Calculated properties

With r2SCAN+U with the gap of HSE06, with independent particles, we obtain for Ni4MgO8 (R-3m, rhombohedral) (gap: HSE06, wavelength: 290, period: 150, width: 45, height: 225) a thin-film refractive index (n) at λ = 290 nm of 2.71 and an imaginary part of the film's refractive index at 290 nm of 2.21.